Calculated properties

Task: estimate the HSE06 hybrid DFT result for Cd at a substitutional site in cubic diamond (carbon) (charge +1, spin 3/2, about Td symmetry, nucleus: C with 4 C at 1.52 to 1.54 Å, 3.66 Å from the atom with the most spin, mean of 12 alike).
Answer: ¹³C hyperfine tensor eigenvalue with the smallest absolute value 1.55 MHz, A(¹³C) principal value (second largest in magnitude) 1.67 MHz, principal ¹³C hyperfine coupling constant of largest magnitude 3.34 MHz and core-polarization contribution to the ¹³C isotropic hyperfine coupling constant -0.45 MHz

Task: estimate the ωB97M-V//ωB97X-D3(BJ) result for the gas-phase dissociation IrCp(vtms)⁺ → IrCp⁺ + SiMe3(vinyl) (vtms: vinyltrimethylsilane) (remark: not checked against measurements).
Answer: 0 K dissociation energy 3.51 eV

Q: What does transition-state theory with Eckart tunneling on ωB97M-V//ωB97X-D3(BJ) give for gas-phase oxidative addition of HCl at Rh(hfac)(CO)2 to form RhH(hfac)Cl(CO)2 (hfac: hexafluoroacetylacetonate) (remark: this method missed its lab check on rates; may be far slower at low pressure)?
A: The common logarithm of the high-pressure limiting rate coefficient in cm³ molecule⁻¹ s⁻¹ at 100 °C is -26.3, the common logarithm of the high-pressure limiting rate coefficient in cm³ molecule⁻¹ s⁻¹ at 200 °C is -23.5, the common logarithm of the high-pressure limiting rate coefficient in cm³ molecule⁻¹ s⁻¹ at 300 °C is -21.6 and the common logarithm of the high-pressure limiting rate coefficient in cm³ molecule⁻¹ s⁻¹ at 400 °C is -20.3.

Q: What does a mean-field microkinetic model on optB88-vdW//rev-vdW-DF2 (worse than guessing on published processes) give for thermal ALD of NiAl on Al-terminated NiAl(100) from Ni(tmeda)Cl2, then Al(CH3)3, then H2 (doses: 10 Pa for 2 s then 100 Pa for 10 s then 100 Pa for 10 s, with 5 s purges, tmeda: tetramethylethylenediamine) (remark: this model missed its lab check; growth from the precursor alone may be false; the precursor already loosens a ligand as it lands; the model has no sink for the precursor's carbon, so any that stays limits growth; saturation is unsure, as dense layers rebuild the surface; self-limited growth, with solid C favoured)?
A: The net per-cycle Al growth at 300 °C is 1.5 atoms/nm² and the net per-cycle Ni growth at 300 °C is 1.4 atoms/nm².

Q: What does HSE06 hybrid DFT give for substitutional Sr on the Zr site neighboring substitutional C on the O site in monoclinic zirconium oxide (charge-state-specific ground-state geometry) (remark: not checked against measurements)?
A: The P_min (q = +2, E_F at VBM), lowest principal value of the elastic dipole tensor P_ij (P > 0 for expansion) is 11.7 eV, the elastic dipole P_mid (intermediate eigenvalue, positive for outward expansion of the crystal), charge +2, E_F = VBM is 22.0 eV and the most positive principal value of the elastic dipole tensor for charge state +2, Fermi level pinned at the VBM (positive for an expansive defect) is 26.4 eV.

Q: What does r²SCAN + T-matrix and Boltzmann transport give for substitutional Gd on the Zn site in IGZO (R3m) (ordered host, defect charge +1, carrier scattering of phonons omitted, direction-averaged) (remark: this method missed its lab check on dopants that give free carriers; the defect's scattering is probably a little low; the real, disordered material conducts heat much less well)?
A: The κ_lat(300 K) at a defect concentration of 1×10¹⁷ cm⁻³ is 24.0 W m-1 K-1, the phononic thermal conductivity at 300 K with 1 × 10¹⁸ defects per cubic centimeter is 23.7 W m-1 K-1, the lattice thermal conductivity κ_l (300 K, 1e19 defects/cm³) is 22.0 W m-1 K-1, the k_ph (300 K, defect conc. 1e20 cm⁻³) is 16.0 W m-1 K-1 and the 300 K lattice thermal conductivity at a defect density of 1E21 cm-3 is 8.09 W m-1 K-1.

Q: What does PBEsol on HSE06 geometries give for Mo on Ge's site in rutile GeO2 (P42/mnm) (charge +1, spin 1/2, about D2h symmetry, nucleus: Ge with 6 O at 1.87 to 1.94 Å, 3.47 Å from the atom with the most spin, mean of 4 alike) (remark: the isotropic part lacks core polarization)?
A: The isotropic ⁷³Ge hyperfine constant is -12.2 MHz and the uniaxial part (A∥ − A_iso)/2 of the Ge-73 hyperfine tensor is -0.41 MHz.

Task: estimate the r2SCAN meta-GGA result for an In atom (neighbours O at 2.04, 2.10, 2.13, 2.16 and 2.23 Å; nearest metal In at 3.04 Å; 4.28 Å from the defect) at an O vacancy (charge +1; the missing O was bonded to 2 In, 1 Ga and 1 Zn; nearest metals Ga at 2.2 Å, Zn at 2.2 Å, In at 2.4 Å, In at 2.7 Å and In at 3.2 Å) in a-In–Ga–Zn–O with cation ratio In:Ga:Zn = 2:1:1 (remark: not checked against measurements; a learned potential made the glass; this method's Ga and In couplings were 30 to 70% too small in two measured radicals; the isotropic part lacks core polarization; this form is never the stable one in HSE06).
Answer: isotropic hyperfine parameter a for In-115 50.5 MHz, smallest-magnitude principal value of the ¹¹⁵In hyperfine tensor 49.8 MHz, principal ¹¹⁵In hyperfine coupling constant of intermediate magnitude 50.0 MHz and ¹¹⁵In A-tensor principal value (largest by absolute value) 51.9 MHz

Task: estimate the DD-PBE0 on HSE06 geometries result for substitutional Fe on the In site in cubic indium(III) phosphide (F-43m) (charge -1, spin 2, about D2d symmetry, nucleus: P with 4 In at 2.56 to 2.57 Å, 6.42 Å from the atom with the most spin, mean of 8 alike).
Answer: net spin within the atom's Voronoi cell 0.007 electrons

Q: What does rev-vdW-DF2 give for the reaction Si2H6* → 2 SiH3* on Co/Si-terminated CoSi(100) precovered with 2.6 acac per nm² (1.56 nm² cell, acac: acetylacetonate) (remark: the barrier may be too high, as the path starts above the reactants' lowest state)?
A: The breaking Si–Si bond length in the transition state is 3.40 Å, the ν_imag of the transition state (magnitude, slab frozen) is 97 cm^-1, the q_ads(TS), net Bader charge is 0.12 e and the ZPE(TS) − ZPE(reactant state) is 0.02 eV.

Q: What does optB88-vdW//rev-vdW-DF2 give for the reaction MoO2Br2* + Si* → MoO2Br* + SiBr* on Si-terminated tetragonal MoSi2(112) precovered with 16.9 Si per nm² (1.24 nm² cell) (remark: the same calculation in rev-vdW-DF2 missed its lab check on clean surfaces' barriers; the surface itself rearranges; the layer rearranges into a lower form than its reference; the layer has a lower arrangement that the search missed)?
A: The transition-state energy relative to the separately adsorbed reactants is 0.39 eV.

Q: What does r²SCAN with half a core hole give for an O atom (neighbours Zn at 1.98 Å (which has 4 O), Zn at 1.98 Å (5 O), Zn at 2.10 Å (4 O), In at 2.22 Å (5 O)) in amorphous InZnO_x (In/Zn = 1/5) (no defects, quench #1, broadening = 1 eV, energy calibrated to expt. ZnO peak) (remark: such values missed their lab check; a learned potential made the glass)?
A: The leading-edge position of the O K-edge XAS at σ_abs = 0.25 Mb is 531.57 eV, the O K-edge absorption centroid position in the 528–548 eV window is 538.62 eV, the 1st peak energy in O K-XANES (of 3 peaks) is 534.8 eV, the O K-edge absorption peak energy (2nd of 3 peaks) is 540.2 eV and the O K-edge photoabsorption peak location (no. 3 of 3) is 543.0 eV.

Q: What does r²SCAN on HSE06 geometries give for B on Ga's site next to In on Ga's site in wurtzite GaN (P63mc) (charge +1, spin 1/2, about C1 symmetry, nucleus: B with 3 N at 1.51 to 1.54 Å, part of the defect, 2.78 Å from the atom with the most spin)?
A: The e²qQ/h for ¹¹B is 3.67 MHz and the net spin within the atom's Voronoi cell is -0.003 electrons.

Task: estimate the r²SCAN+rVV10 result for an isolated W atom adsorbed on Cu(111) covered by two pseudomorphic Ru overlayers (remark: this method missed its lab check on metal adatoms; the adatom is partly embedded, or the surface buckles under it; probably depends on the cell's size; the slab's magnetism may be an artefact; the added element's arrangement is assumed).
Answer: adsorption energy referenced to the isolated gas-phase atom (negative if bound) -8.761 eV

Q: What does one-shot HSE06 on r²SCAN+rVV10 orbitals and geometries give for a free-standing (-101) film of 8 cation layers cut from monoclinic (P21/c) HfO2 (with 3 H2O taken up on each face per 35 Å² cell) (remark: not checked against measurements)?
A: The total energy referenced to the bulk monoclinic (P21/c) crystal and isolated H2O molecules at T = 0 K is -56.1 meV per cation.

Task: estimate the RPBE//r²SCAN+rVV10 result for the removal of one surface atom as GaF3(g) on reconstructed fluorinated β-Ga2O3(010) with terminal and bridging F, after replacing 0.7 O per nm² by 2 F each (surface unit cell of 1.37 nm²) (remark: not checked against measurements; a rebuilt layer, which a real surface needn't reach; an upper bound).
Answer: energy cost of removal at the easiest site found, with any ligands abstracted from the surface 2.74 eV